{"compound": "m-hafnium oxide", "system": "Sr on the Hf site next to Nb on the Hf site, charge 0, spin 1/2, about C1 symmetry, nucleus: Hf with 7 O at 2.03 to 2.28 Å, 3.89 Å from the atom with the most spin", "method": "r2SCAN on HSE06 geometries", "remark": "this charge is never the stable one; the isotropic part lacks core polarization", "isotropic hyperfine coupling constant of ¹⁷⁷Hf [MHz]": 3.86, "dipolar ¹⁷⁷Hf hyperfine coupling constant T (A∥ = a_iso + 2T) [MHz]": 3.15}
{"compound": "ordered Hf0.5Zr0.5O2", "space_group": "Pc", "system": "Cr on the Hf site, polar orthorhombic phase, Hf and Zr in alternate (001) planes, charge +1, spin 1/2, about C1 symmetry, nucleus: Hf with 7 O at 2.09 to 2.26 Å, 3.55 Å from the atom with the most spin", "method": "DD-PBE0 on HSE06 geometries", "remark": "hardly checked against measurements for such a metal; may be spin-contaminated; the isotropic part lacks core polarization", "isotropic hyperfine coupling constant of ¹⁷⁷Hf [MHz]": 3.63, "dipolar ¹⁷⁷Hf hyperfine coupling constant T (A∥ = a_iso + 2T) [MHz]": 0.52}